Simulation summary

Q: What does r2SCAN+rVV10 give for cubic Cs3BiS3 [#198]?
A: The bulk modulus K is 14 GPa.

Task: estimate the r2SCAN meta-GGA result for tetragonal Tm2RuAl [#123].
Answer: bulk modulus K 94 GPa

Q: What does r2SCAN+rVV10 give for triclinic ReTe2 [#2]?
A: The bulk modulus K is 44 GPa.

Task: estimate the r2SCAN+rVV10 result for β-MgCl2.
Answer: bulk modulus K 24 GPa

Q: What does r2SCAN meta-GGA give for orthorhombic Ni2Ir3Zn3 [#38]?
A: The bulk modulus K is 214 GPa.

Q: What does r2SCAN meta-GGA give for monoclinic Ba6Mg19In4 [#12]?
A: The bulk modulus K is 30 GPa.

Q: What does r2SCAN+rVV10 give for orthorhombic CaGeOSe2 [#19]?
A: The bulk modulus K is 32 GPa.

Task: estimate the r2SCAN meta-GGA result for BaSrNdAlSe5 [Fmmm].
Answer: bulk modulus K 51 GPa

Q: What does r2SCAN meta-GGA give for tetragonal Mg3Ni3Al2 [#123]?
A: The bulk modulus K is 85 GPa.

Task: estimate the r2SCAN meta-GGA result for YMnFeO4 [P4122].
Answer: bulk modulus K 152 GPa

Q: What does r2SCAN meta-GGA give for tetragonal ZrW3Zn [#129]?
A: The bulk modulus K is 186 GPa.

Task: estimate the r2SCAN+rVV10 result for orthorhombic Th2As2S [#62].
Answer: bulk modulus K 87 GPa

Q: What does r2SCAN meta-GGA give for triclinic Ba8Bi3AsSe2 [#1]?
A: The bulk modulus K is 27 GPa.

Task: estimate the r2SCAN+rVV10 result for triclinic ZrGe8Si3Se24 [#1].
Answer: bulk modulus K 23 GPa

Q: What does r2SCAN+rVV10 give for hexagonal YHI2 [#194]?
A: The bulk modulus K is 27 GPa.

Task: estimate the r2SCAN meta-GGA result for CuIn2AsS2 [I-4m2].
Answer: bulk modulus K 67 GPa

Task: estimate the r2SCAN meta-GGA result for tetragonal W3Ge [#129].
Answer: bulk modulus K 262 GPa

Q: What does r2SCAN+rVV10 give for monoclinic KPtIn [#14]?
A: The bulk modulus K is 18 GPa.

Q: What does r2SCAN meta-GGA give for Co2SiP5 [C2/m]?
A: The bulk modulus K is 150 GPa.

Task: estimate the r2SCAN meta-GGA result for rhombohedral Li3PtAl [#160].
Answer: bulk modulus K 54 GPa

Task: estimate the r2SCAN meta-GGA result for triclinic Hf32O15N32 [#1].
Answer: bulk modulus K 225 GPa

Task: estimate the r2SCAN meta-GGA result for Ta5CN4 [R-3m].
Answer: bulk modulus K 352 GPa

Task: estimate the r2SCAN meta-GGA result for monoclinic KCuZrTeSe2 [#11].
Answer: bulk modulus K 32 GPa

Task: estimate the r2SCAN+rVV10 result for monoclinic NiPdP4 [#14].
Answer: bulk modulus K 157 GPa